| compound | symmetry | system | functional | remark | result |
|---|---|---|---|---|---|
| CoSi2 | No. 225 | self-supporting film (orientation (111), thickness 1.23 nm), 12 atomic planes, both sides ending in Si 0.77 Å above the adjacent Co plane as cut, ordered O overlayer adsorbed on the upper side at 8.2 atoms nm⁻², current in the [10-1] direction at 300 K | r2SCAN | not checked against measurements | width-normalized ballistic conductance 13.0 G₀/nm; area-normalized ballistic conductance 0.820 ×10¹⁵ S/m²; area-normalized ballistic conductance relative to bulk 1.03; conductivity normalised by its bulk value at the same constant τ 0.746; ballistic conductance relative to the clean film along the same crystal direction 0.958 |
| the reaction BHN(C(CH3)(NCH3))(CH3)* → BN(C(CH3)(NCH3))(CH3)* + H* on Ru(10-15) | - | - | harmonic transition-state theory on r2SCAN+rVV10//rev-vdW-DF2 | the same calculation in rev-vdW-DF2 missed its lab check on barriers | 300 °C reverse rate constant per site at unit coverages, log10(k/s⁻¹) 7.7 |
| the reaction CH3CCH3* → CH3CCH2* + H* on Al-terminated Al3Ti(110) | - | - | harmonic transition-state theory on r2SCAN+rVV10//rev-vdW-DF2 | the same calculation in rev-vdW-DF2 missed its lab check on barriers | base-10 logarithm of the forward reaction rate constant in s⁻¹ at 200 °C 1.4; base-10 logarithm of the forward reaction rate constant in s⁻¹ at 300 °C 3.4; base-10 logarithm of the forward reaction rate constant in s⁻¹ at 400 °C 4.8; 300 °C reverse rate constant per site at unit coverages, log10(k/s⁻¹) 4.7 |
| ZrO2 in the monoclinic P21/c phase, Sc substituting on 3.12% of cation sites and F on 1.56% of anion sites | - | zero stress, one Zr31ScO63F special quasirandom structure (SQS) | r2SCAN+rVV10 | not checked against measurements | min(a_pc, b_pc, c_pc) 5.133 Å; intermediate pseudocubic lattice parameter 5.223 Å; longest pseudocubic lattice parameter 5.298 Å |